Formula  Symmetry  Case  observed  Theory  Remark  Result
Mg₃SSe₂(001) surface  No. 71  11.4 Å film  -  BEEF-vdW  doubtful: it includes the strain energy of another functional's geometry  surface energy 0.70 J/m²
Cd₂Mg₂S₃Se(010) surface  No. 8  6.2 Å film  -  DFT-r2SCAN  -  ionization energy 6.23 eV
BiHf₂  No. 139  -  -  PET-OMat-S (machine-learned potential)  -  volume 24.0 Å³ per atom
SnS2  R-3m  sheet, 2 layers  SnS2 (P-3m1): electron affinity = 4.16 eV (single crystal, 300 K, slight surface contamination, possible band bending, XPS and IPES)  TASK  -  electron affinity 4.86 eV
TiHf₄S₄Se₆  No. 156  -  -  HSE03+SOC  -  calculated widest gap near the Fermi level 0.230 eV; calculated gap between filled and empty levels 0.230 eV
Bi₃ScO₆(010) surface  No. 14  12.3 Å film  -  DFT (LDA)  doubtful: the cell may not be fully relaxed  electron affinity 3.54 eV
In₄Si  No. 2  -  -  HISS  -  calculated band gap 0.00 eV
Ru₁₆IrCo  No. 12  -  -  DFT-r2SCAN  -  density 12.80 g/cm³; mean distance to the nearest neighbour 2.646 Å; lattice constant a 8.858 Å; lattice constant b 8.011 Å; lattice constant c 7.554 Å; β of the conventional cell 115.3 °